Simulation summary

[r2SCAN] NiNb3 [Cmmm]: electric field gradient Vzz at Ni = -1.83 ×10²¹ V/m², EFG asymmetry parameter η at the Ni site = 0.86, Ni quadrupolar coupling magnitude = 7.16 MHz, highest-frequency Ni NQR line = 4.00 MHz
[r2SCAN] YPdAg [Cmcm]: electric field gradient Vzz at Ag = 10.1 ×10²¹ V/m², EFG asymmetry parameter η at the Ag site = 0.23